First-principles data

formula, symmetry, theory, elastic modulus c11 [GPa], elastic modulus c12 [GPa], elastic modulus c13 [GPa], elastic modulus c33 [GPa], elastic modulus c44 [GPa], elastic modulus c14 [GPa]
Mg2Ti4CN, No. 164, r²SCAN, 259, 70.7, 31.0, 211, 41.7, 3.6